{"formula": "monoclinic Br6K2Os", "sg": "C2/m", "case": "(110) surface plane, t_film = 5.9 Å", "xc": "r2SCAN", "CBM depth below vacuum [eV]": 5.13}
{"formula": "orthorhombic In2Mg5Sr", "sg": "Immm", "case": "(010) surface plane, t_film = 4.3 Å", "xc": "PBEsol", "γ_surf [J/m2]": 0.72}
{"formula": "triclinic Al3As7Ga4", "sg": "P1", "case": "Ge_{Ga} center (site 2 of 2), 1-in-8 replacement", "xc": "PBEsol", "remark": "doubtful", "ΔE_sub [eV]": 1.35}
{"formula": "hexagonal AlCe3FeS7", "sg": "P63", "case": "neutral V_{S} center (site 1 of 3), vs. pure elements, 24 atoms/cell", "xc": "PBEsol", "defect formation energy [eV]": 3.48}
{"formula": "tetragonal Cd2HgSe4Zn", "sg": "P-4m2", "case": "neutral V_{Zn} center, vs. pure elements, 32 atoms/cell", "xc": "r2SCAN", "defect formation energy [eV]": 3.57}
{"formula": "monoclinic Se8Ti5", "sg": "C2/m", "xc": "v2-sregTM", "mean density of states in a window of roughly ±0.4 eV centred on E_F [states/eV per atom]": 0.689}
{"formula": "rhombohedral SrZn3", "sg": "R-3m", "case": "(11-20) surface plane, t_film = 8.6 Å", "xc": "LDA", "WF [eV]": 3.68}
{"formula": "Hf2Ir2Co2ZnIn", "sg": "P-4m2", "xc": "PBEsol", "mean density of states in a window of roughly ±0.4 eV centred on E_F [states/eV per atom]": 0.438, "spin polarisation of the electronic states near the Fermi level [%]": 28.68, "maximum site-projected spin moment [μ_B]": 0.619}
{"formula": "monoclinic Cu2PdSc8", "sg": "C2/m", "case": "Ag_{Cu} center, 25% Ag substitution", "xc": "HSE06", "mean density of states in a window of roughly ±0.4 eV centred on E_F [states/eV per atom]": 0.584}
{"formula": "trigonal Ba2Nb4O15Pb2Sr", "sg": "P3m1", "xc": "MACE-MPA-0 (machine-learned potential)", "average volume per atom [A^3/atom]": 14.6}
{"formula": "cubic Ag16Ca6N", "sg": "Im-3m", "case": "neutral V_{Ag} center (6-fold site), 46 atoms/cell", "xc": "r2SCAN", "average nearest-neighbor outward relaxation at the defect site [Å]": -0.079, "maximum host-atom displacement [Å]": 0.084}
{"formula": "monoclinic Au2PdSn2", "sg": "C2/c", "case": "(001) surface plane, t_film = 6.6 Å", "xc": "HSE06", "WF [eV]": 4.24}
{"formula": "rhombohedral B2PSb", "sg": "R3m", "case": "(11-20) surface plane, t_film = 6.9 Å", "xc": "HSE06", "calculated minimum direct energy gap [eV]": 1.367}
{"formula": "HfZr3S6Se2", "sg": "P1", "case": "neutral S vacancy (site 3 of 6), 24-atom cell", "xc": "r²SCAN+D3(BJ)-ATM", "remark": "doubtful: the moment doesn't fit the electron count, so bands are partly filled on this k-mesh", "net spin magnetic moment per cell [μ_B]": 1.732, "maximum site-projected spin moment [μ_B]": 0.275}
{"formula": "rhombohedral ordered Hf0.5Ti0.5Ni", "sg": "R-3m", "xc": "PET-OMat-S (machine-learned potential)", "elastic tensor component C44 [GPa]": 47.19, "ν_VRH": 0.337, "polycrystalline longitudinal sound velocity [km s⁻¹]": 4.630, "polycrystalline transverse sound velocity [km s⁻¹]": 2.294, "Debye temperature from elastic constants [K]": 310.0}
{"formula": "tetragonal GeRu5Ti4", "sg": "P4/mmm", "case": "(110) surface plane, t_film = 8.6 Å", "xc": "HISS", "remark": "doubtful", "mean density of states in a window of roughly ±0.2 eV centred on E_F [states/eV per atom]": 0.351}